Computed values

Ni3CoO4 [Cmmm] | HSE | site magnetic moment (max.) 2.60 μB | μ_0M_s 0.16 T | lowest energy among non-FM spin configurations, referenced to FM -95 meV per magnetic atom